Simulation summary

When a neutral Ir-on-Mn antisite in TaMnIrRh [I-4m2] (32-atom cell) is calculated with hybrid DFT (HSE06), the density of states within about 0.4 eV of the Fermi level is 0.404 states/eV per atom, the spin polarisation near the Fermi level is -1.38 %, the net spin moment of the cell is 4.445 μB and the largest spin moment on one atom is 4.182 μB.
We ran DFT-LDA on Cd6S5Se [C222] and found that its calculated widest gap near the Fermi level is 0.758 eV and its calculated gap between filled and empty levels is 0.758 eV.
We ran DFT (r2SCAN) on In7P2Sb5 [Cm] and found that its lattice constant a is 7.807 Å, its lattice constant b is 4.507 Å and its lattice constant c is 25.92 Å.
We ran OFR2 on the W_Ta defect (site 2 of 2) in TaSi2C3 [Cm] (1 in 6) (remark: doubtful: it includes the strain energy of another functional's geometry) and found that its substitution energy is 1.04 eV.
We ran DFT-LDA on the neutral V_Ta defect (site 1 of 2) in platinum tin tantalum selenide PtSnTa2Se8 [P3m1] (36-atom cell) and found that its density of states within about 0.4 eV of the Fermi level is 0.362 states/eV per atom.
We ran r²SCAN+SOC on Cd substituting for Bi (next to 1 Bi and 3 Pd) in PtPd3Bi8 [R-3] (1 in 16) (remark: doubtful: it includes the strain energy of another functional's geometry) and found that its substitution energy is 0.34 eV.
When InBNP(010) surface [Cm] (6.0 Å film) is calculated with PET-MAD-S 1.6 (machine-learned potential) (remark: doubtful: the cells may differ in a second way, such as a distortion that only some of them made, so their differences needn't come from the stated change), the surface energy is 0.02 J/m².
We ran LAK on the neutral Mg_Pb defect (next to 2 S and 4 Se) in MgPbSSe [P2/m] (32-atom cell, from the pure elements) (remark: doubtful: it includes the strain energy of another functional's geometry) and found that its formation energy is -1.49 eV.